Within HSE06 ΔSCF on r2SCAN+rVV10 geometries, a surface In atom (bonded to 5 O, and to O of the adsorbate; 1.4 Å below the adsorbate-free surface's top heavy atom; one of 2 alike) beside the adsorbed product of the step O-H* + Ti(OiPr)4 → O-Ti(OiPr)3* + iPrOH on hydroxylated bixbyite In2O3(111), with 3.4 bridging OH per nm² (coverage 0.56 per nm²) (remark: its lab check passed, but had no case like this; its calibration, in a metal, may not carry over; the product may have lower forms) is found to have an EB(In 3d5/2) (adsorbate-free surface E_vac = 0, calibrated to one experimental line) of 448.44 eV.